Simulation summary

Task: estimate the DFT-HSE06 result for Al2CaSiO6 (No. 15).
Answer: calculated band gap 6.14 eV